DFT results

Calculations on a crystal of CuGaS2 grown at anion share 1, copper share 0.9 and a temperature of 600 °C, with beryllium doping of 10^19.5 per cm³ with VASP (PBEsol) yield a log10 of the compensating charge concentration in cm⁻³ of 17.49 and a thermodynamic supersaturation of -0.122 eV.
With HSE (33% exact exchange) defect energies in mass action, we obtain for a crystal of GaSb grown at anion share 0.4 and a temperature of 450 °C, with zinc doping of 10^19.05 per cm³ (remark: an upper limit) a log10 of the compensating charge concentration in cm⁻³ of 12.
With HSE (25% exact exchange in Si, 33% in Ge) defect energies with mass action, we obtain for Ga-doped GeSi (50% Si, [Ga] = 10^19.5 cm⁻³) grown at 850 °C (remark: an upper limit) a log10 of the compensating charge concentration in cm⁻³ of 12.
With VASP (PBEsol), we obtain for a crystal of ZnTe grown at anion share 1 and a temperature of 520 °C, with copper doping of 10^16.9 per cm³ (remark: an upper limit) a log10 of the compensating charge concentration in cm⁻³ of 12.